Within r2SCAN, V6W5Al (space group Immm) is found to have a nearest neighbours (V–W) of 2.61 Å and a nearest neighbours (V–Al) of 2.68 Å.
Ba4N2HCl (space group R-3m) was studied in r²SCAN+rVV10, where its nearest neighbours (Ba–N) equals 2.76 Å, its nearest neighbours (Ba–H) equals 3.01 Å and its nearest neighbours (Ba–Cl) equals 3.30 Å.
Within r2SCAN, Ti4Se5S (space group C2/m) is found to have a nearest neighbours (Ti–S) of 2.37 Å and a nearest neighbours (Ti–Se) of 2.53 Å.
Ni2PdGa2 (space group P4/mbm) was studied in r2SCAN, where its nearest neighbours (Ni–Ga) equals 2.41 Å and its nearest neighbours (Pd–Ga) equals 2.59 Å.
Within r2SCAN, Ru3RhGa4 (space group Pmmm) is found to have a nearest neighbours (Ru–Ga) of 2.58 Å and a nearest neighbours (Rh–Ga) of 2.60 Å.
Within r²SCAN+rVV10, CsRbSnCl6 (space group P312) is found to have a nearest neighbours (Sn–Cl) of 2.45 Å, a nearest neighbours (Rb–Cl) of 3.23 Å and a nearest neighbours (Cs–Cl) of 3.44 Å.
Nb2Fe3Zn (space group P63/mmc) was studied in r2SCAN, where its nearest neighbours (Fe–Fe) equals 2.37 Å, its nearest neighbours (Fe–Zn) equals 2.48 Å and its nearest neighbours (Nb–Zn) equals 2.85 Å.
Fe4NiPd15 (space group P4/mmm) was studied in r2SCAN, where its nearest neighbours (Fe–Pd) equals 2.68 Å, its nearest neighbours (Pd–Pd) equals 2.72 Å and its nearest neighbours (Ni–Pd) equals 2.73 Å.
Within r2SCAN, CaMnCoGe2 (space group I-4m2) is found to have a nearest neighbours (Co–Ge) of 2.42 Å, a nearest neighbours (Mn–Ge) of 2.42 Å and a nearest neighbours (Ca–Ge) of 3.15 Å.
Mg3Ni (space group Pnma) was studied in r2SCAN, where its nearest neighbours (Mg–Ni) equals 2.59 Å.
Within r²SCAN+U, Ba3MnRu2O9 (space group P-3m1) is found to have a nearest neighbours (Ru–O) of 1.91 Å, a nearest neighbours (Mn–O) of 2.13 Å and a nearest neighbours (Ba–O) of 2.85 Å.
Within r²SCAN+rVV10, TlZnInCl4 (space group P21/m) is found to have a nearest neighbours (Zn–Cl) of 2.24 Å, a nearest neighbours (In–Cl) of 3.12 Å and a nearest neighbours (Tl–Cl) of 3.13 Å.
Sr4Bi2O (space group P21/m) was studied in r²SCAN+rVV10, where its nearest neighbours (Sr–O) equals 2.29 Å and its nearest neighbours (Sr–Bi) equals 3.28 Å.
Within r2SCAN, Pt2CuSn4 (space group R-3m) is found to have a nearest neighbours (Pt–Cu) of 2.58 Å, a nearest neighbours (Pt–Sn) of 2.69 Å and a nearest neighbours (Cu–Sn) of 2.81 Å.
Within r2SCAN, Ba2Ag4InGa3 (space group P-4m2) is found to have a nearest neighbours (Ag–Ga) of 2.66 Å, a nearest neighbours (Ag–In) of 2.81 Å and a nearest neighbours (Ba–Ag) of 3.55 Å.
CoNi2P (space group Pnma) was studied in r2SCAN, where its nearest neighbours (Ni–P) equals 2.21 Å and its nearest neighbours (Co–P) equals 2.28 Å.
Within r2SCAN, gamma-Ga is found to have a nearest neighbours (Ga–Ga) of 2.56 Å.
C6H8Br2Cl4N4Pd (space group C2/c) was studied in r²SCAN+rVV10, where its nearest neighbours (N–H) equals 1.03 Å, its nearest neighbours (C–H) equals 1.07 Å, its nearest neighbours (C–C) equals 1.36 Å, its nearest neighbours (C–Br) equals 1.85 Å, its nearest neighbours (H–Cl) equals 2.16 Å and its nearest neighbours (Pd–Cl) equals 2.31 Å.
CsGdS2 (space group P63/mmc) was studied in r²SCAN+rVV10, where its nearest neighbours (Gd–S) equals 2.79 Å and its nearest neighbours (Cs–S) equals 3.46 Å.
Within r²SCAN+rVV10, CsNaAgI3 (space group P21/m) is found to have a nearest neighbours (Ag–I) of 2.84 Å, a nearest neighbours (Na–I) of 3.12 Å and a nearest neighbours (Cs–I) of 3.73 Å.
IrGa2Ge (space group Cmcm) was studied in r2SCAN, where its nearest neighbours (Ga–Ga) equals 2.45 Å and its nearest neighbours (Ir–Ge) equals 2.52 Å.
Within r2SCAN, LiYSc4S8 (space group R3m) is found to have a nearest neighbours (Li–S) of 2.46 Å, a nearest neighbours (Sc–S) of 2.46 Å and a nearest neighbours (Y–S) of 2.68 Å.
Sr2Cu4Zn3Ga (space group P-4m2) was studied in r2SCAN, where its nearest neighbours (Cu–Zn) equals 2.47 Å, its nearest neighbours (Cu–Ga) equals 2.50 Å and its nearest neighbours (Sr–Cu) equals 3.23 Å.
Within r2SCAN, Sc3HfIn4 (space group Pmma) is found to have a nearest neighbours (Sc–In) of 3.10 Å and a nearest neighbours (Hf–In) of 3.13 Å.
Within r2SCAN, Mg2PdF8 (space group C2/m) is found to have a nearest neighbours (Pd–F) of 1.91 Å and a nearest neighbours (Mg–F) of 1.95 Å.
LaNpCl6 (space group P-6) was studied in r²SCAN+rVV10, where its nearest neighbours (Np–Cl) equals 2.91 Å and its nearest neighbours (La–Cl) equals 2.94 Å.
AgBi2RuO6 (space group R3) was studied in r2SCAN, where its nearest neighbours (Ru–O) equals 1.95 Å, its nearest neighbours (Ag–O) equals 2.24 Å and its nearest neighbours (Bi–O) equals 2.31 Å.
Ba4Te2SeS (space group P2/m) was studied in r²SCAN+rVV10, where its nearest neighbours (Ba–S) equals 3.27 Å, its nearest neighbours (Ba–Se) equals 3.31 Å and its nearest neighbours (Ba–Te) equals 3.45 Å.
Rh5CuZn2B2 (space group P4/mbm) was studied in r2SCAN, where its nearest neighbours (Rh–B) equals 2.10 Å, its nearest neighbours (Rh–Cu) equals 2.53 Å and its nearest neighbours (Zn–B) equals 2.54 Å.
NiRhCuSb (space group F-43m) was studied in r2SCAN, where its nearest neighbours (Ni–Cu) equals 2.63 Å, its nearest neighbours (Ni–Sb) equals 2.63 Å and its nearest neighbours (Rh–Cu) equals 2.63 Å.
Ca2AlGe3 (space group Pnma) was studied in r2SCAN, where its nearest neighbours (Ge–Ge) equals 2.48 Å, its nearest neighbours (Al–Ge) equals 2.57 Å and its nearest neighbours (Ca–Ge) equals 3.03 Å.
Within r2SCAN, PuFe2Si2 (space group C2/m) is found to have a nearest neighbours (Fe–Si) of 2.36 Å and a nearest neighbours (Pu–Si) of 3.05 Å.